DFT results

Compound & Space group & System & Theory & Remark & Result \\
\hline
tetragonal (P4mm) PbTiO$_3$(001) sandwiched between SrO-terminated SrRuO$_3$(001) electrodes under short-circuit conditions & - & 25 cation planes thick, ending in TiO2, cubic perovskite SrRuO3 strained to fit the film, abrupt single-domain model & RPBE on r²SCAN+rVV10 geometries & the same calculation in HSE06 missed its lab check; sensitive to spin; carriers spilled into the film in r2SCAN+rVV10, so barriers and fields reflect a pinned band edge, not the interface & electron barrier Φ$_e$ at the interface with negative bound polarization charge 1.44 eV; electron Schottky barrier height with polarization pointing toward the interface -0.30 eV; hole barrier Φ$_h$ at the interface with negative bound polarization charge 0.26 eV; Φ$_p$ (P pointing toward the interface) 2.00 eV \\
amorphous SiO$_2$ with a surface OH density of 4.1 nm⁻² & - & band of the C-H stretch of CH2 bonded to C and N (the higher in wavenumber of 2 such; one mode per cell) at the reacting site before the step O-H* + O-Hf(NEtMe)3* → (O)2Hf(NEtMe)2* + HNEtMe (earlier: Hf(NEtMe)4 binds at O-H and loses NEtMe as HNEtMe), 1.5 nm² cell & rev-vdW-DF2 & one small patch, and a learned potential made the glass & mean bond distance of the stretching bonds 1.108 angstrom \\
Ru(0001), with a quarter layer of O in hcp hollows (2×2) & - & etch step *Ru + *OH + HBr(g) → *Ru-Br + H2O(g) (HBr turning OH into H2O; once the site has reacted with 1 HBr), 1.01 nm² cell & r²SCAN+rVV10 & not checked against measurements; the reference surface relaxed to a lower form & E$_{ads}$ of the reactant prior to reaction (more negative = stronger binding) -0.34 eV; energy of reaction at the most favorable site found, from isolated reactants to desorbed products -1.66 eV; reaction energy to the adsorbed products, referenced to the separated reactants, excluding desorption -1.77 eV \\
amorphous In-Ga-Zn oxide (In:Ga:Zn = 2:1:2) & - & In atom (bonded to 5 O at 2.08 to 2.22 Å), defect-free, quenched sample 1 & LAK on r²SCAN geometries & such values missed their lab check, which had only other elements; a learned potential made the glass & quadrupole coupling constant C_Q of ¹¹⁵In 348 MHz \\
hydrogen-terminated silicon (110) with one Si-H bond per top-layer atom & - & etch step (*Si)(*SiH)SiF2 + HF(g) + NH3(g) → (*Si)SiF3 + *SiH2 + NH3(g) (HF breaking the Si-Si chain bond, with NH3 as the proton's relay; once the site has reacted with 1 HF), 1.25 nm² cell & r²SCAN+rVV10 & - & zero-point correction to the activation barrier (from an intermediate) -0.15 eV; ZPE correction to the transition-state energy relative to the separated reactants 0.08 eV; zero-point vibrational energy (ZPVE) correction to the coadsorption energy of the two unreacted molecules 0.16 eV; zero-point vibrational energy (ZPVE) correction to the reaction energy, with reactants and products at infinite separation 0.05 eV \\
amorphous In-Ga-Zn-O (In:Ga:Zn = 3:1:2) & - & Ga atom (bonded to 4 O; 3.58 Å from the defect) at an O vacancy (charge +2; the missing O was bonded to 1 In and 2 Zn; nearest metals Zn at 2.2 Å, In at 2.6 Å, Zn at 2.9 Å, Zn at 3.2 Å and In at 3.2 Å) & LAK on r²SCAN geometries & such values missed their lab check; a learned potential made the glass & ⁷¹Ga QCC (C_Q) -12.7 MHz \\
Ti(CH2)(CH3)Cp2 adsorbed on Si-terminated C49-TiSi2(021) (axes a < c < b) & - & - & rev-vdW-DF2 & this method missed its lab check & reaction energy of formation from solid titanium, gaseous CH$_4$ and gaseous H$_2$ 10.15 eV \\
SiH$_2$ adsorbed on the Si-terminated (112) surface of tetragonal WSi$_2$ & - & - & rev-vdW-DF2 & - & net charge of the adsorbed species by Bader analysis 0.19 e; Δφ on adsorption at 1.24 nm² per adsorbate 0.00 eV; largest harmonic frequency of the adsorbed species 2128 cm-1 \\
bare tungsten(110) & - & reaction OctSH → C8H17S* + H* (OctSH = 1-octanethiol), 1.48 nm² cell, gas at 10 Pa & transition-state theory on r²SCAN+rVV10 & this method missed its lab check on sticking probabilities; crowded by its periodic images; with estimated vibrations & log10(r$_{net}$ / s⁻¹) per site at 150 °C, competing reactions neglected 4.3; log10(r$_{net}$ / s⁻¹) per site at 250 °C, competing reactions neglected 4.3; log10(r$_{net}$ / s⁻¹) per site at 350 °C, competing reactions neglected 4.2; log10(r$_{net}$ / s⁻¹) per site at 450 °C, competing reactions neglected 4.2 \\
hydroxylated monoclinic HfO2(-111), with 2.3 terminal OH and 2.3 bridging OH per nm² & - & band of the bend of OH bonded to two Hf (mixed with the rock of CH3 bonded to Si; the lower in wavenumber of 2 such; one mode per cell) at the reacting site after the step O-H* + SiMe3Cl → O-SiMe3* + HCl, 1.3 nm² cell & rev-vdW-DF2 & not checked against measurements; the product may have lower forms & integrated IR absorption intensity per cell, polarised along the surface normal 1.8 km/mol \\
non-crystalline Ga-Zn oxide of metal composition Ga:Zn = 2:1 & - & Ga atom (bonded to 4 O at 1.81 to 1.90 Å) (the lower in coupling of 2 such), defect-free, quenched sample 1 & r²SCAN with semicore states & such values missed their lab check; a learned potential made the glass & ⁷¹Ga QCC (C_Q) 15.8 MHz \\
slab model of the orthorhombic Pbcn Hf$_{0.5}$Zr$_{0.5}$O$_2$ (011) surface (free-standing, 12 cation layers) & - & indexed on a 4.9 × 5.7 × 5.2 Å cell, Hf and Zr in alternate planes, bare & r²SCAN+rVV10 & not checked against measurements; the k-mesh can miss a band edge & ionisation potential referenced to the higher of the two faces' vacuum levels 7.41 eV; lower of the two faces' vacuum levels minus the valence band edge energy 7.02 eV; electron affinity of the surface with the higher vacuum level 3.08 eV; EA (lower-vacuum-level face) 2.69 eV; computed band gap E$_g$ (counting any surface states) 4.33 eV \\
bare molybdenum(110) & - & bis(acetylacetonato)dioxomolybdenum adsorbed on a full inhibitor layer of acetic acid (bound by AcOH → C2H3O* + O* + ½ H2; 3.9 per nm²), 1.54 nm² cell & r²SCAN+rVV10 & - & shortest distance from the molecule's O to the surface's Mo 2.03 angstrom; height of the precursor Mo atom above the topmost heavy atom of the undisturbed layer -0.1 angstrom; net Bader charge on the adsorbed molecule -1.53 e \\
clean Mo(110) vs. amorphous SiO$_2$ with 4.1 OH/nm² & - & initial uptake of triethylaluminium after the inhibitor (dimethylamino)trimethylsilane (100 Pa; a layer with a one-molecule gap in each cell wherever it stays), precursor at 10 Pa & transition-state theory on r²SCAN+rVV10 (no better than guessing on published processes) & this method missed its lab check on sticking probabilities; first steps on ideal surfaces, not a film's selectivity; one patch of a glass that a learned potential made; the slab has a lower form; this approach missed its lab check on selectivity; uptake on Mo(110) may be too high; uptake on SiO2 may be too high & log10(R_Mo(110)/R_SiO$_2$) for uptake at 150 °C 1.7; log10(R_Mo(110)/R_SiO$_2$) for uptake at 250 °C 2.6 \\
a-InGaZnO$_4$ model prepared by cooling at 3 K/ps & - & 11 non-hydroxyl O atoms (those within 4 Å of the defect) at interstitial H (charge +1; as a hydroxyl; nearest metals Zn at 2.4 Å, Zn at 2.5 Å, In at 2.6 Å, In at 2.8 Å and Ga at 3.3 Å) & r2SCAN & not checked against measurements; a learned potential made the glass; without the cell's charged background, about 0.2 eV higher per unit of positive charge & site-averaged initial-state O 1s CLBE shift relative to the same sites without the defect 0.13 eV \\
Si2N2O & Cmc21 & Cu on Si's site, charge +1, spin 2, about C1 symmetry, nucleus: N with 2 Si at 1.74 to 1.75 Å and 1 Cu at 1.97 Å, 1.97 Å from the atom with the most spin & DD-PBE0 on HSE06 geometries & - & ¹⁴N isotropic hyperfine coupling constant 11.8 MHz; dipolar hyperfine coupling T of ¹⁴N (A∥ = A$_{iso}$ + 2T) 9.16 MHz; ¹⁴N NQCC 4.76 MHz; integrated spin magnetization in the atom's Voronoi volume 0.882 electrons \\